Simulation summary

1. iPrOH adsorbed on fluorinated rutile SnO2(110), with 4.7 terminal F and 4.7 bridging F per nm², molecular adsorption, coverage 0.78 nm⁻²: r²SCAN+rVV10 (remark: not checked against measurements; depends on the slab's thickness) adsorption energy (negative if bound) -1.03 eV
2. monoclinic HfO2 (space group P2_1/c, monoclinic), (F_O–Nb_Hf) defect complex, charge +1, spin 1/2, on the O site with 3 Hf at a mean 2.08 Å, about C1 symmetry, nucleus: F with 2 Hf at 2.13 to 2.25 Å and 1 Nb at 2.22 Å, part of the defect, 2.22 Å from the atom with the most spin: HSE (remark: in a test radical the isotropic part was over 25% off the all-electron value) principal ¹⁹F hyperfine value (smallest in size) -15.4 MHz, principal ¹⁹F hyperfine value (middle in size) -18.3 MHz, principal ¹⁹F hyperfine value (largest in size) 51.4 MHz, core-polarization part of the isotropic ¹⁹F hyperfine coupling -10.5 MHz
3. OH-terminated a-Al2O3, reconstructed, then dosed with HF at 3.6 nm⁻², recoil ejection of AlF from the surface, outward-normal kick to the whole AlF group incl. shared ligands, 5 Al-O and 1 F-Al bonds to the surface, Al 3.63 Å below the highest atom, 1.11 nm² cell, 0 K, one trajectory, 24.94 eV recoil, departing fragment = kicked atoms plus ligands that stayed on them, minus any that broke away: r²SCAN molecular dynamics (remark: a learned potential made the glass) kinetic energy of the departing fragment along the normal (at 5.34 fs) 22.38 eV, kinetic energy of the departing fragment along the normal (at 11.06 fs) 18.06 eV, kinetic energy of the departing fragment along the normal (at 17.29 fs) 14.52 eV, kinetic energy of the departing fragment along the normal (at 24.1 fs) 11.55 eV, kinetic energy of the departing fragment along the normal (at 31.44 fs) 8.68 eV, kinetic energy of the departing fragment along the normal (at 40.92 fs) 5.48 eV
4. monoclinic ZrO2 (space group P21/c), Au on Zr's site, net spin 1 μB at charge -4 and 0 μB at charge -5: r²SCAN + one-dimensional multiphonon theory with HSE06 coupling (remark: it has rearranged away from the named sites; one charge is never the lowest (negative U); an unsure charge correction; other routes probably dominate; the repulsion is overstated; such values missed their lab check badly, and real capture can be far faster) direct multiphonon capture cross-section at 300 K (electron capture at charge -4) 6.6e-23 cm²
5. RhSi (space group Pnma, orthorhombic), Au in solid solution, Δμ_i ≤ 0 and vacancy E_f ≥ 0 as the only bounds on the rich limits, no limits from other compounds: RPBE on r²SCAN geometries (remark: not checked against measurements) equilibrium activation energy of diffusion as an interstitial, from its most stable site (Rh-rich) 2.88 eV, equilibrium activation energy of diffusion as an interstitial, from its most stable site (Si-rich) 4.32 eV
6. amorphous In-Zn oxide (In:Zn = 1:1), O atom (bonded to 1 In and 3 Zn; 3.33 Å from the defect) at interstitial H (charge -1; as a hydroxyl; nearest metals Zn at 2.4 Å, Zn at 2.5 Å, Zn at 2.6 Å, Zn at 2.8 Å and In at 3.3 Å): HSE06 on r²SCAN geometries (remark: such values missed their lab check; a learned potential made the glass; it may ionize in a larger cell; metals trap two of the electrons, and in HSE06 such forms are almost never as stable as charge +1) quadrupole coupling C_Q of ¹⁷O 3.16 MHz
7. Fe-substituted 2H-MoS2 (P63/mmc, 4.17% of Mo replaced, N_Fe = 7.7×10²⁰ cm⁻³), bulk van der Waals crystal, ordered neutral dopants, lattice fixed at undoped-host r2SCAN+rVV10 values, mm2 (C2v) site, without spin-orbit coupling: TASK on r²SCAN+rVV10 geometries (remark: not checked against measurements; another form is close in energy, and other methods may prefer it) calculated mean energy of the lowest minority-spin impurity band in the gap (above the valence band edge) 0.82 eV, calculated bottom of the lowest minority-spin impurity band in the gap (above the valence band edge) 0.62 eV, calculated top of the lowest minority-spin impurity band in the gap (above the valence band edge) 0.91 eV, filling of the lowest minority-spin impurity band in the gap 0.0 %, share on Fe of the lowest minority-spin impurity band in the gap 43 %, share on Fe's neighbors of the lowest minority-spin impurity band in the gap 7 %
8. MgZnO2 (Pmc21) with Al on 12.5% of the Mg sites (2.6×10²¹ cm⁻³), ordered alloy, periodic array of neutral dopants, at the undoped r2SCAN lattice, no spin-orbit coupling: TASK on r²SCAN geometries (remark: not checked against measurements) Fermi level above the conduction band edge (undoped host with as many electrons in jellium) 1.511 eV
9. Ru(0001) with 1 ML of H in fcc sites, C atom (in a molecule with no bond to the surface; bonded to N and 2 C; C-N 1.38 Å, C-C 1.40 to 1.41 Å) of intact adsorbed benzotriazole, 0.99 nm⁻² coverage: r²SCAN on r²SCAN+rVV10 geometries (remark: a charge-transfer final state, so the main line may lie higher) Bader charge of C (with the core hole, counting its charge) -0.84 e, adsorbate's gain of Bader electrons with the core hole (which overstates the charge transfer) 0.45
10. reaction 31 Ni(Me-amd)2(g) + 12 SiHCl3(g) → Ni31Si12(s) + 62 CH3NC(CH3)NCH2(g) + 19 H2(g) + 36 HCl(g), Me-amd: N,N'-dimethylacetamidinate: ωB97M(2) with measured sublimation enthalpies and rev-vdW-DF2's formation energy of the solid (remark: the same calculation in ωB97M-V missed its lab check) reaction enthalpy at 298 K 76.70 eV
11. SiCl4* → SiCl3* + Cl* on F-precovered, Si-terminated tetragonal MoSi2(112) (14.5 F/nm²), cell cross-section 1.24 nm^2: harmonic transition-state theory on r²SCAN+rVV10//rev-vdW-DF2 (remark: the same calculation in rev-vdW-DF2 missed its lab check on clean surfaces' barriers; the surface itself rearranges; the layer has a lower arrangement that the search missed; the saddle has no imaginary mode on a rigid slab; may include a further rebuilding of the surface; the saddle is mainly another motion than the bond's breaking; may be too fast, as any rise to the separated fragments isn't counted) log10 of the forward rate constant in s⁻¹ (200 °C) -24.9, log10 of the forward rate constant in s⁻¹ (300 °C) -18.6, log10 of the forward rate constant in s⁻¹ (400 °C) -14.1
12. amorphous In-Zn-O with In:Zn = 1:2, In atom (bonded to 6 O at 2.09 to 2.38 Å), quenched structure 4, no defects: LAK on r²SCAN geometries (remark: such values missed their lab check, which had only other elements; a learned potential made the glass) quadrupole coupling C_Q of ¹¹⁵In 213 MHz